Computed values

formula  system  functional  Ga-C bond length (bond that breaks during the reaction) [Å]  Mayer bond order of the reaction's scissile Ga–C bond  Al-H bond length (bond that breaks during the reaction) [Å]  Mayer bond order of the reaction's scissile Al–H bond  Ga–H separation for the bond created by the reaction [Å]  Ga-H Mayer bond order (bond formed by the reaction)
product complex (PC) for the ligand exchange GaH(CH₃)₂(g) + AlH₃(g) → GaH₂(CH₃)(g) + AlH₂(CH₃)(g)  singlet  ωB97X-D3(BJ)  3.91  0.00  1.75  0.48  1.75  0.46